Computed values

When HfReSi2 (Pbam) is calculated with r2SCAN, the g(E_F) is 0.48 per eV per atom.
We ran r2SCAN on LaMg4Rh (Pmma) and found that its g(E_F) is 0.54 per eV per atom.
When Zr2CoNi3Si4 (P-4m2) is calculated with r2SCAN, the g(E_F) is 0.30 per eV per atom.
We ran r2SCAN on CaSc3Ru2 (P4/mmm) and found that its g(E_F) is 0.54 per eV per atom.
We ran r2SCAN on V2CSb (R-3m) and found that its g(E_F) is 0.37 per eV per atom.
When Ba2Mg7 (R-3m) is calculated with r2SCAN, the g(E_F) is 0.68 per eV per atom.
When Pt2TaAl (P4/mmm) is calculated with r2SCAN, the g(E_F) is 0.58 per eV per atom.
We ran r2SCAN on Sc2Co5AlB2 (P4/mbm) and found that its g(E_F) is 0.23 per eV per atom.
We ran r2SCAN on Mg3HfPd4 (I4/mmm) and found that its g(E_F) is 0.53 per eV per atom.
When La3Ag2In4 (C2/m) is calculated with r2SCAN, the g(E_F) is 0.52 per eV per atom.
When Pt3Ga5Si (C2/c) is calculated with r2SCAN, the g(E_F) is 0.37 per eV per atom.
When MoNiB (P21/m) is calculated with r2SCAN, the g(E_F) is 0.61 per eV per atom.